Computed values

| compound | space group | system | method | remark | result |
|---|---|---|---|---|---|
| Ni3Sn2 | Pnma | (001) surface, 8.2 Å film | PW91 | doubtful: it includes the strain energy of another functional's geometry | surface energy per unit area 1.30 J/m² |
| orthorhombic Al3PAs2 | Imm2 | - | LAK | - | calculated VBM–CBM gap 2.19 eV |
| rhodium | - | (1 1 1) surface plane, d_slab = 10.9 Å | revPBE | doubtful: the k-mesh, or the interpolation on it, may be too coarse | density of states within about 0.2 eV of the Fermi energy 1.528 states/eV per atom |
| trigonal NbWS3Te | P3m1 | neutral tungsten-on-niobium antisite, biaxially strained by +0.8% in the (0001) plane (ordered-cell indices), supercell of 24 atoms | rev-vdW-DF2 | - | average nearest-neighbor outward relaxation at the defect site -0.040 Å; largest displacement magnitude among host-lattice atoms 0.042 Å |
| cubic Na3AgIn2 | Fd-3m | cadmium atom occupying a silver lattice site, 1 in every 4 substituted | rev-vdW-DF2 | - | density of states within about 0.4 eV of the Fermi energy 0.348 states/eV per atom |
| ordered Sn0.75Si0.25S2 | - | antimony atom occupying a tin lattice site (site 2 of 2) in a sheet, 1 in every 6 substituted | PET-OMat-S (machine-learned potential) | - | substitution energy 0.93 eV |
| rock-salt lithium chloride | Fm-3m | (0 0 1) surface plane, d_slab = 7.6 Å | GGA-PBE | doubtful: it includes the strain energy of another functional's geometry | surface energy per unit area 0.11 J/m² |
| Li2PtH4 | I4/mmm | neutral H vacancy, 28-atom cell | GGA-PBEsol | - | net spin magnetisation per cell 0.938 μB; largest on-site spin moment 0.285 μB |
| InGaAl2O6 | R3 | neutral Al vacancy (site 2 of 2), 40-atom cell | GGA-PBE | - | average nearest-neighbor outward relaxation at the defect site 0.207 Å; largest displacement magnitude among host-lattice atoms 0.264 Å |
| monoclinic FeC2N2Te2 | C2/m | sheet, 2-layer stack | rev-vdW-DF2 | doubtful | ionization potential (IP) 4.62 eV |
| orthorhombic PbSnO2 | Imma | sheet, 1-layer | LDA | - | calculated smallest valence-to-conduction band gap at the same k-point 2.614 eV |
| hexagonal FeRu3 | P63/mmc | (0001) surface plane, d_slab = 8.3 Å | LDA | doubtful | work function φ 5.38 eV |